Computed values

## amorphous HfO2 with 6.7 OH per nm², C atom (bonded to N and 3 C) of intact adsorbed tBuNH2, coverage 0.84 per nm²
r2SCAN ΔSCF on r2SCAN+rVV10 geometries results
remark: its lab check passed, but had no case like this; one small patch, and a learned potential made the glass
C 1s binding energy (referenced to the vacuum level of the adsorbate-free surface, calibrated to one measured line): 291.02 eV